Calculated properties

At the DFT-PBEsol level, cubic ZnRhTe (space group F-43m) (ε_biax = +2.4% in the (110) plane, all other strains zero) shows a density of states within about 0.2 eV of the Fermi level of 0.502 states/eV per atom, a mean Fermi velocity of 5.894 10⁵ m/s, an energy relative to the unstrained cell of 15.81 meV/atom and a mean in-plane stress, positive in tension of 5.434 GPa.
At the DFT (LDA) level, orthorhombic Co2NiIrAl4 (space group Pmm2) (remark: doubtful: it includes the strain energy of another functional's geometry) shows a formation energy of -0.74 eV/atom.